Calculated properties

Task: estimate the HISS result for cubic ZrMgF₆.
Answer: computed widest gap near the Fermi level 10.44 eV and computed gap between filled and empty levels 10.44 eV

Q: What does DFT (LDA) give for a neutral N vacancy (site 7 of 8) in trigonal Al₄GaIn₃N₈ (P3m1, trigonal) (periodic cell with 48 atoms)?
A: The computed widest gap near the Fermi level is 0.411 eV and the computed gap between filled and empty levels is 0.000 eV.